Computed values

TiN(111) with 1 ML NH on the next N sites and adsorbed SiH2I2, coverage 1.08 per nm², reacted: split into SiH2 (on N) and 2 × I (unbound), 2 I-Si bonds opened; vdW-DF2 (remark: not checked against measurements; an idealized termination; other products may be lower); reactive adsorption energy from the gas (negative if exothermic) -0.33 eV
Si(100)-(2×1) with the dangling bond of each dimer atom saturated by H, band of the symmetric C-H stretch of CH3 bonded to N (4 modes per cell) at the reacting site after the step Si-H* + HfCp(NMe2)3 → Si-Hf(C5H5)(NMe2)2* + HNMe2, cell area 1.2 nm²; rev-vdW-DF2 (remark: the product may have lower forms); mean length of the stretching bonds 1.110 Å
SiCl3CH3* dissociation into CH3* and SiCl3* on the Ni/Si-terminated NiSi(111) surface; harmonic transition-state theory on RPBE//rev-vdW-DF2 (remark: only an estimate, as no saddle converged; the reactant is unbound in this method, so this means little); log10 of the forward rate constant in s⁻¹ (200 °C) -4.9; log10 of the forward rate constant in s⁻¹ (300 °C) -2.1; log10 of the forward rate constant in s⁻¹ (400 °C) -0.1
reaction Ru(Me-amd)2(CO)2* + O* → Ru(CH3NC(CH3)NCH2)(Me-amd)(CO)2* + OH* on Ru(10-11), Me-amd: N,N'-dimethylacetamidinate; harmonic transition-state theory on rev-vdW-DF2 (remark: this method missed its lab check on barriers; a lower path, on which other bonds change too, may exist); log10 of the forward rate constant in s⁻¹ (200 °C, per site at unit coverages) -1.8; log10 of the forward rate constant in s⁻¹ (300 °C, per site at unit coverages) 0.7; log10 of the forward rate constant in s⁻¹ (400 °C, per site at unit coverages) 2.4; log10 of the backward rate constant in s⁻¹ (300 °C, per site at unit coverages) 0.9
amorphous ZrO2 on amorphous Al2O3, model's 4 O atoms bonded to three Al and one Zr in the amorphous Al2O3 in a stack; PBEsol on HSE06 geometries (remark: atoms' shifts narrowly missed their lab check; one small model of the interface; includes this model's interface dipole); mean initial-state O 1s binding-energy shift (relative to the mean line inside the amorphous ZrO2) -0.07 eV; lowest initial-state O 1s binding-energy shift (relative to the mean line inside the amorphous ZrO2) -0.43 eV; highest initial-state O 1s binding-energy shift (relative to the mean line inside the amorphous ZrO2) 0.23 eV
a-GaZnO (Ga:Zn = 5:1), Ga atom (neighbours O at 1.84, 1.88, 1.89 and 1.98 Å; nearest metal Ga at 2.89 Å; 1.8 Å from the defect) at an O vacancy (charge +1; the missing O was bonded to 3 Ga; nearest metals Ga at 1.8 Å, Ga at 1.9 Å, Ga at 2.5 Å, Zn at 3.1 Å and Ga at 3.4 Å); r2SCAN (remark: a learned potential made the glass; this form is never the stable one in HSE06); net s spin on the atom (in its PAW sphere) 0.027 electrons; net p spin on the atom (in its PAW sphere) 0.030 electrons; net d spin on the atom (in its PAW sphere) 0.010 electrons
YAgSi (P-62m), r2SCAN structure; HSE06; ballistic conductance per area (across the (0001) plane) 0.0907 ×10¹⁵ S/m²; ballistic conductance per area (across the (10-10) plane) 0.0453 ×10¹⁵ S/m²; ballistic conductance per area (across the (11-20) plane) 0.0446 ×10¹⁵ S/m²; ballistic conductance per area (across the (10-11) plane) 0.0809 ×10¹⁵ S/m²
an extra Li atom in organosilicate glass (SiCOH) with CH2 as a quarter of its bridges, charge +1, mean over cells; r2SCAN (remark: the glass is a bond-switching model); Bader charge of Li (at the start of migration) 0.92 e; net spin moment (at the start of migration) 0 μB; distance from Li to its nearest atom (at the start of migration) 1.94 Å; strain energy of the glass (at the start of migration) 0.53 eV
gas-phase reaction Si(CH3)2(N(CH3)2)2 + HOSiH2OSiH2OH → Si(CH3)2(N(CH3)2)(OSiH2OSiH2OH) + HN(CH3)2, second reactant: a molecular model of a pair of neighbouring silanols; surface modeled: silica; ωB97X-D3(BJ); Si-O distance (new bond in the first product) 1.64 Å; Si-O Mayer bond order (new bond in the first product) 1.11; H-O distance (new bond in the first product) 0.99 Å; H-O Mayer bond order (new bond in the first product) 0.87; Hirshfeld charge on the Si at the reaction site in the first product 0.48 e; H-N distance (new bond in the second product) 1.01 Å
gas-phase ion-pair formation e⁻ + InMe(PH3) → In(PH3)⁺ + CH3⁻ + e⁻; PBE0-D3(BJ)//ωB97X-D3(BJ) (remark: not checked against measurements); thermochemical threshold energy at 0 K 7.45 eV
SiC (P63mc), Ge_Si at a triple Shockley stacking fault (3SSF) of type (5,3) on (0001), 4H polytype, Zhdanov stacking sequence running towards the silicon face, in the 0 charge state; PBEsol on rescaled r2SCAN geometries (VASP) (remark: not checked against measurements); segregation energy (on the site nearest the fault plane, negative if bound, from the bulk's hexagonal site) 0.019 eV; segregation energy (on the lowest site near the fault, negative if bound, from the bulk's hexagonal site) -0.001 eV
indium gallium zinc oxide InGaZnO4 (P2/m), Li-on-Zn substitution, ordered cations, spin moment of 2 μB in the +1 charge state and 1 μB in the 0 charge state; DD-r2SCAN (remark: from an extrapolated curve; such barriers missed their lab check, and real ones can be far lower); classical capture barrier from the configuration-coordinate curves (electron capture at charge +1) 0.65 eV; Marcus capture barrier (electron capture at charge +1) 0.89 eV; classical capture barrier from the configuration-coordinate curves (hole capture at charge 0) 0.01 eV; Marcus capture barrier (hole capture at charge 0) 0.02 eV